According to GAM, a (10-10)-oriented surface of HfNi3Ge2 (space group P63/mmc, hexagonal) (3.5 Å thick) (remark: doubtful: it includes the strain energy of another functional's geometry) has a surface energy γ of 1.9 J m⁻².